{"formula": "trigonal NaCaRhCl6", "sg": "P-31c", "xc": "r²SCAN+rVV10", "sodium electric field gradient (Vzz) [×10²¹ V/m²]": -0.063, "Na-site field-gradient asymmetry parameter": 0.00, "Na quadrupolar coupling constant CQ (absolute value) [MHz]": 0.157, "highest Na NQR frequency [MHz]": 0.079, "calcium electric field gradient (Vzz) [×10²¹ V/m²]": 1.45, "Ca-site field-gradient asymmetry parameter": 0.00}
{"formula": "tetragonal Y2BiSb", "sg": "I4_1/amd", "xc": "r²SCAN+rVV10", "mean atoms-in-molecules (AIM) charge on Y [e]": 1.72, "mean atoms-in-molecules (AIM) charge on Bi [e]": -1.68, "mean atoms-in-molecules (AIM) charge on Sb [e]": -1.77}
{"formula": "triclinic C14H12IN3O6", "sg": "P-1", "xc": "r²SCAN+rVV10", "cell volume per atom [Å^3/atom]": 10.6}
{"formula": "LaCoGa4", "sg": "Pmma", "xc": "DFT-r2SCAN", "partial DOS of La 5d states at EF per eV and La atom": 0.30, "partial DOS of La 4f states at EF per eV and La atom": 0.065, "partial DOS of Co 3d states at EF per eV and Co atom": 0.45, "partial DOS of Ga 4s states at EF per eV and Ga atom": 0.055, "partial DOS of Ga 4p states at EF per eV and Ga atom": 0.090}
{"formula": "trigonal La2SnCl2", "sg": "P-3m1", "xc": "r²SCAN+rVV10", "mean atoms-in-molecules (AIM) charge on La [e]": 1.71, "mean atoms-in-molecules (AIM) charge on Sn [e]": -1.79, "mean atoms-in-molecules (AIM) charge on Cl [e]": -0.81}
{"formula": "RbLi3Se2", "sg": "C2/m", "xc": "r²SCAN shifted to the HSE06 gap", "threshold energy for direct absorption of 1 per micrometer [eV]": 3.62, "computed energy difference ΔE (absorption onset minus band gap) [eV]": 0.11, "threshold energy for direct absorption of 10 per micrometer [eV]": 4.47, "absorption coefficient at 589 nm from direct transitions [per μm]": 0.00, "ideal solar cell efficiency for a 0.5 μm thick absorber with direct absorption only [%]": 0.8}
{"formula": "C12H13Fe2NO6S2", "sg": "P-1", "xc": "r²SCAN+rVV10", "C 2p orbital occupancy per atom": 2.6, "occupied C 2p band centre relative to the VBM [eV]": -5.37, "O 2p orbital occupancy per atom": 4.4, "occupied O 2p band centre relative to the VBM [eV]": -6.43, "S 3p orbital occupancy per atom": 4.2, "occupied S 3p band centre relative to the VBM [eV]": -2.95}
{"formula": "monoclinic Pd6P", "sg": "P2_1/c", "xc": "DFT-r2SCAN", "abs. cross section per particle volume (small sphere in water, 400–700 nm) [μm²/μm³]": 18, "abs. cross section per particle volume (small sphere in water, 700–1350 nm) [μm²/μm³]": 4.6}